DFT results

Formula	Space group	Case	Method	Remark	Result
TbAl4	#74	(001) facet, terminated by a half layer of Al over TbAl	DFT (r2SCAN)	-	specific surface energy 1.3 J m⁻²
MnSbSe4	#10	-	r2SCAN+rVV10	-	cell volume per atom 24 Å³/atom
triclinic Ca5(AsO4)3F apatite	-	(101) facet, terminated by a half layer of O over Ca, a half layer of O and O, from the bulk band edges	DFT (r2SCAN)	-	ionisation energy 6.8 eV
Ba4Ga2O7	P21/c	C on O's site, site 2a at 0 0 0	r2SCAN with HSE06 band edges	-	number of unpaired electrons per defect of charge +4 0.00; number of unpaired electrons per defect of charge +2 0.00; number of unpaired electrons per defect of charge +1 1; number of unpaired electrons per defect of charge 0 0.00; number of unpaired electrons per defect of charge -1 1; number of unpaired electrons per defect of charge -2 0.00
LiH2PO3	#33	(100) facet, terminated by O over Li	DFT (r2SCAN)	-	outward relaxation of surface O atoms relative to the slab center -0.04 angstrom
4H-SiC	-	C–S defect pair (CSi–SC)	DFT (r2SCAN)	C_Si–S_C can rearrange into a lower defect	pairing energy for (C_{Si}–S_{C})⁺¹ formed from C_{Si}⁰ + S_{C}⁺¹ (> 0 is attractive) 1.89 eV; pairing energy for (C_{Si}–S_{C})⁰ formed from C_{Si}⁰ + S_{C}⁰ (> 0 is attractive) 2.27 eV
BaMn2Sn2	#139	(103) facet, terminated by Mn over Sn	DFT (r2SCAN)	-	specific surface energy 0.7 J m⁻²
InGaZnO4	P2/m	Sn on In's site next to a vacancy of Ga, an ordered alloy	DFT (r2SCAN)	-	(-1/-2) thermodynamic transition level above the valence band edge 0.71 eV
V4Co5Sb5	#82	(120) facet, terminated by V4Co5Sb5 over V4Co5Sb5	DFT (r2SCAN)	-	specific surface energy 1.8 J m⁻²
BaSnS3	Pnma	K on Ba's site, in the growth that favours it most	r2SCAN+rVV10 with HSE06 band edges	further charges may be stable	charge-state +2 formation energy (E_F at the VB maximum) 0.76 eV; charge-state +1 formation energy (E_F at the VB maximum) 0.68 eV; charge-state -1 formation energy (E_F at the VB maximum) 1.23 eV
PtSiSb	#61	Te on the Sb site (TeSb), Δμ at the growth limit of lowest defect ΔH_f	r2SCAN with HSE06 band edges	-	charge-state +1 formation energy (E_F at the VB maximum) 0.11 eV; charge-state 0 formation energy (E_F at the VB maximum) 0.48 eV
SrCuSF	#129	N on the S site (NS), Δμ at the growth limit of lowest defect ΔH_f	r2SCAN with HSE06 band edges	-	midgap formation energy 3.63 eV
SrSnO3	#74	-	DFT (r2SCAN)	-	E_form -2.5 eV atom⁻¹
Zn2TiO4	#95	Zn antisite on the Ti site (ZnTi)	DD-RSH-CAM	further charges may be stable	(+1/-1) thermodynamic transition level above the valence band edge 1.59 eV; (+1/-1) thermodynamic transition level below the conduction band edge 4.03 eV; (-1/-2) thermodynamic transition level above the valence band edge 1.66 eV; (-1/-2) thermodynamic transition level below the conduction band edge 3.96 eV
AlGeO3	#162	C on the O site (CO)	r2SCAN with HSE06 band edges	-	number of unpaired electrons per defect of charge +4 0.00; number of unpaired electrons per defect of charge +2 0.00; number of unpaired electrons per defect of charge +1 1; number of unpaired electrons per defect of charge 0 2; number of unpaired electrons per defect of charge -1 1; number of unpaired electrons per defect of charge -2 0.00
Sb2O3	Pccn	S on O's site, site 8e at 0.15 0.06 0.86, in the growth that favours it most	r2SCAN with HSE06 band edges	further charges may be stable	midgap formation energy 0.67 eV
Sn3O4	#14	F on the O site (FO), 4e site (0.23, 0.68, 0.5)	r2SCAN+rVV10 with HSE06 band edges	-	E_ZPL (hole capture, initial charge -1) 1.85 eV; reorganization energy for hole capture by the q = -1 defect 1.17 eV; peak emission energy E_em for hole capture at charge -1 (if radiative) 0.68 eV; free-to-bound emission linewidth at room temperature (hole capture in charge state -1) 0.61 eV
Ca2InNbO6	P21/c	(10-1) surface, ending in O over O, O and Ca, from the bulk band edges	DFT (r2SCAN)	-	CBM depth below vacuum 2.7 eV
ZrMn6GaSn5	#187	(0001) facet, terminated by Sn over 3 Mn	DFT (r2SCAN)	-	work function φ 4.7 eV
rhombohedral LaAlO3	R-3c	N on O's site next to Sr on La's site	PBE0	N_O–Sr_La(+5) may not be converged	pairing energy for (N_{O}–Sr_{La})⁺⁵ formed from N_{O}⁺⁴ + Sr_{La}⁺¹ (> 0 is attractive) 1.29 eV
TbCo4B	P6/mmm	(10-10) surface, ending in CoB over 4 Co	DFT (r2SCAN)	-	work function φ 5.1 eV
hafnon (HfSiO4)	-	Y–Y defect pair (YHf–YHf)	hybrid DFT (HSE06)	-	(0/-1) thermodynamic transition level above the valence band edge 0.51 eV; (0/-1) thermodynamic transition level below the conduction band edge 6.73 eV; (-1/-2) thermodynamic transition level above the valence band edge 0.79 eV; (-1/-2) thermodynamic transition level below the conduction band edge 6.45 eV
Y4RhAl	#216	(100) facet, terminated by 2 Rh over 2 Y	DFT (r2SCAN)	-	work function φ 3.4 eV
MnCoAl2	#123	(100) facet, terminated by a half layer of Al over MnCo	DFT (r2SCAN)	-	work function φ 4.1 eV